Computed values

We ran DFT-PBE on a neutral vacant Ti site (Va(Ti)) (next to 8 Si and 4 Ti) in Ti8Si7Ge (space group P2/m, no. 10) (32-atom simulation cell) and found that its DOS within ~0.4 eV of EF is 0.667 states/eV per atom.

We ran DFT-PBE on Si-site As (As(Si)) (next to 2 Ge, 2 Si and 8 Ti) in Ti4Si3Ge (space group Fmmm, no. 69) (16.7% As substitution) and found that its DOS within ~0.4 eV of EF is 0.632 states/eV per atom.

When AlBSb2 (space group R3m, no. 160) is calculated with r2SCAN+D4, the DOS within ~0.4 eV of EF is 0.046 states/eV per atom.

When a neutral Hf vacancy in Hf3InN4 (space group Pm-3m) (32-atom cell) is calculated with DFT (LDA), the DOS within ~0.4 eV of EF is 0.194 states/eV per atom.

When TaWMoN3 (space group P3m1) is calculated with DFT-PBEsol, the DOS within ~0.4 eV of EF is 0.465 states/eV per atom.

We ran DFT (LDA) on P-site Si (Si(P)) (site 1 of 2) in Ti2Pb2P3F3 (space group P2/m, no. 10) (substituted fraction x = 1/9) (remark: doubtful) and found that its DOS within ~0.4 eV of EF is 0.439 states/eV per atom.

We ran PBE+D3(BJ) on As-site Ge (Ge(As)) in In2NAs (space group P-4m2, no. 115) (substituted fraction x = 1/8) and found that its DOS within ~0.4 eV of EF is 0.242 states/eV per atom.

We ran LDA+SOC on Ta substituting for Nb in WC-type NbN (space group P-6m2) (25% Ta) and found that its DOS within ~0.4 eV of EF is 0.119 states/eV per atom.

When MoW2NbSe8 (space group Pmm2, no. 25) is calculated with DFT (LDA), the DOS within ~0.4 eV of EF is 0.264 states/eV per atom.

When Zr5SiSb3 (space group P63/mcm) is calculated with r2SCAN+rVV10, the DOS within ~0.4 eV of EF is 0.431 states/eV per atom.

We ran DFT-r2SCAN on a neutral vacant Hf site (Va(Hf)) (site 3 of 3) in Nb2TaHf3N6 (space group P3m1, no. 156) (48-atom simulation cell) and found that its DOS within ~0.4 eV of EF is 0.204 states/eV per atom.

We ran PBE+D3(BJ) on NbSnS2Se2 (space group P3m1) and found that its DOS within ~0.4 eV of EF is 0.342 states/eV per atom.

We ran LAK on N-site C (C(N)) (next to 3 Hf and 3 Ti) in NbTi3Hf2N6 (space group C2/m, no. 12) (16.7% C substitution) and found that its DOS within ~0.4 eV of EF is 0.356 states/eV per atom.

We ran DFT-PBEsol on Ni-site Pd (Pd(Ni)) in NiLaMg2 (space group Cmcm, no. 63) (25% Pd substitution) and found that its DOS within ~0.4 eV of EF is 0.609 states/eV per atom.

When a neutral vacant O site (Va(O)) in rutile iridium oxide (24-atom simulation cell) is calculated with DFT (LDA), the DOS within ~0.4 eV of EF is 0.496 states/eV per atom.

When ZrTiCN (space group R3m, no. 160) is calculated with AM05, the DOS within ~0.4 eV of EF is 0.303 states/eV per atom.

We ran DFT (LDA) on BiIn2 (space group P6_3/mmc, no. 194) and found that its DOS within ~0.4 eV of EF is 0.455 states/eV per atom.

When NiAsP (space group Pca2_1, no. 29) is calculated with AM05, the DOS within ~0.4 eV of EF is 0.242 states/eV per atom.

We ran DFT-PBEsol on Pb3HgS4 (space group Pm-3m, no. 221) and found that its DOS within ~0.4 eV of EF is 0.178 states/eV per atom, its Hill shear modulus is 26.94 GPa, its isotropic Young's modulus in the Voigt–Reuss–Hill (VRH) scheme is 70.65 GPa and its highest Γ-point phonon frequency of the simulation cell is 151.2 cm^-1.

We ran DFT-PBEsol on MoTaV2C4 (space group C2/m, no. 12) and found that its DOS within ~0.4 eV of EF is 0.484 states/eV per atom.

When a neutral vacant Si site (Va(Si)) in WSiC2 (space group P6_3mc, no. 186) (32-atom simulation cell) is calculated with LAK, the DOS within ~0.4 eV of EF is 0.332 states/eV per atom.

We ran DFT-r2SCAN on a neutral Nb vacancy in TiNbCo4 (space group F-43m) (24-atom cell) and found that its DOS within ~0.4 eV of EF is 1.350 states/eV per atom.

We ran rev-vdW-DF2 on vanadium-site Cr (Cr(V)) in VHfS4 (space group P-3m1, no. 164) (substituted fraction x = 1/4) and found that its DOS within ~0.4 eV of EF is 0.402 states/eV per atom, its degree of spin polarisation around EF is 68.86 %, its cell spin magnetic moment is 5.08 Bohr magnetons and its highest spin magnetic moment among all atomic sites is 2.560 Bohr magnetons.

We ran r2SCAN+rVV10 on MoZrS4 (space group Cm, no. 8) (remark: doubtful) and found that its DOS within ~0.4 eV of EF is 0.166 states/eV per atom.

When a neutral Mg vacancy (next to 4 Ga, 4 K and 6 Mg) in K2Mg3Ga3 (space group R3m) (32-atom cell) is calculated with AM05, the DOS within ~0.4 eV of EF is 0.363 states/eV per atom.

We ran DFT (LDA) on AlB2-type scandium diboride (space group P6/mmm, no. 191) and found that its DOS within ~0.4 eV of EF is 0.304 states/eV per atom.

When Zr6MnTe2 (space group P-62m) is calculated with revPBE, the DOS within ~0.4 eV of EF is 0.823 states/eV per atom, the degree of spin polarisation around EF is -9.08 % and the highest spin magnetic moment among all atomic sites is 1.716 Bohr magnetons.

When fcc platinum is calculated with DFT-PBE (remark: doubtful), the DOS within ~0.4 eV of EF is 1.544 states/eV per atom.

When Mn substituting for Zn in CuZnO2 (space group P-4m2) (1 in 8) is calculated with DFT-r2SCAN, the DOS within ~0.4 eV of EF is 0.284 states/eV per atom, the degree of spin polarisation around EF is -78.21 %, the cell spin magnetic moment is 6.999 Bohr magnetons and the highest spin magnetic moment among all atomic sites is 1.562 Bohr magnetons.

When N substituting for O (5-fold site) in SrRuO3 (space group Cmcm) (16.7% N) is calculated with DFT-PBEsol, the DOS within ~0.4 eV of EF is 0.581 states/eV per atom.

When substitutional Fe (Fe(Rh)) in face-centered cubic rhodium (12.5% Fe substitution) is calculated with LAK, the DOS within ~0.4 eV of EF is 1.154 states/eV per atom, the degree of spin polarisation around EF is -0.84 %, the cell spin magnetic moment is 8.56 Bohr magnetons and the highest spin magnetic moment among all atomic sites is 3.519 Bohr magnetons.

We ran DFT-PBE on yttrium dodecaboride (space group Fm-3m, no. 225) (remark: doubtful) and found that its DOS within ~0.4 eV of EF is 0.075 states/eV per atom.